Task: estimate the vdW-DF2 result for PbGe3SSe3 (Cm, no. 8) (uniaxial strain ∥ [010]: -0.75%).
Answer: volume 28.7 Å³/atom

Task: estimate the r²SCAN-L result for LuYLi2S4 (I-4m2, no. 119).
Answer: energy of formation -2.04 eV/atom